clean silicon (100) with p(2×2) buckled dimers versus amorphous SiO2 with OH groups at a density of 4.1 nm⁻², initial uptake of (tert-butyl)phosphine with no inhibitor, precursor pressure of 10 Pa | transition-state theory on rev-vdW-DF2//r2SCAN+rVV10 (no better than guessing on published processes) (remark: this method missed its lab check on sticking probabilities; first steps on ideal surfaces, not a film's selectivity; one patch of a glass that a learned potential made; the limits are for a further step that takes 1 s or no time; the slab has a lower form; this approach missed its lab check on selectivity; uptake on SiO2 may be too low; uptake on bare Si may be too low) | lower limit of log10 of the uptake rate on bare Si over that on SiO2 (400 °C): 14.7 | lower limit of log10 of the uptake rate on bare Si over that on SiO2 (500 °C): 12.5 | lower limit of log10 of the uptake rate on bare Si over that on SiO2 (600 °C): 11.2 | upper limit of log10 of the uptake rate on bare Si over that on SiO2 (400 °C): 19.7 | upper limit of log10 of the uptake rate on bare Si over that on SiO2 (500 °C): 17.8 | upper limit of log10 of the uptake rate on bare Si over that on SiO2 (600 °C): 16.3